First-principles data

With RPBE, we obtain for B2Co3Pd (Fmm2) (↑↓↑↓ spin stacking of (100) planes) a theoretical band gap of 0.00 eV. Calculations on IrNi3Ge2Si2 (Pm) with r2SCAN meta-GGA yield a theoretical band gap of 0.00 eV.